Computed values

Crystal, Space group, Functional, V/N [Å³/atom]
GaHf3N5, I-4m2, DFT-r2SCAN, 12
BaMgVF6, P2/m, r2SCAN+U, 14
TiSeF8, P2_1/c, r2SCAN+rVV10, 14
NiNb2N4, C2/m, DFT-r2SCAN, 12
HfP2Se7, Fdd2, r2SCAN+rVV10, 30
Au2Sc2SnS4, Cm, r2SCAN+rVV10, 21
V2SiO6, P2_1, r2SCAN+U, 11
Ca3WInAs5, Cm, DFT-r2SCAN, 25